Calculated properties

PET-MAD-S 1.6+D3(BJ) (machine-learned potential) predicts that carbon ditelluride (CTe2) in Pbcn (P = 1 GPa) (remark: doubtful: it relaxed to a cell whose proportions differ from the given one's by over 8%; without LO-TO splitting) has a highest zone-center phonon frequency of 1059 cm-1. MACE-MPA-0 (machine-learned potential) predicts that BaCaSnBiO6 in F-43m (remark: without LO-TO splitting) has a highest zone-center phonon frequency of 692 cm-1. PET-MAD-S 1.6 (machine-learned potential) predicts that AgCu2Cl4 in P-42m (remark: without LO-TO splitting) has a highest zone-center phonon frequency of 264 cm-1. GGA-PBEsol predicts that ScPO4 in Cmcm (remark: without LO-TO splitting) has a highest zone-center phonon frequency of 1135 cm-1. GGA-PBEsol gives In4AgAl3 in P4/mmm (remark: without LO-TO splitting) a highest zone-center phonon frequency of 212 cm-1. HSE06 gives Y2Sc2BiS3 in Cmmm (remark: without LO-TO splitting) a highest zone-center phonon frequency of 333 cm-1. PET-OMat-S (machine-learned potential) predicts that Sc3Ag2In in P4/mmm (remark: without LO-TO splitting) has a highest zone-center phonon frequency of 195 cm-1. BEEF-vdW predicts that HfTiN in P4/nmm (remark: without LO-TO splitting) has a highest zone-center phonon frequency of 499 cm-1.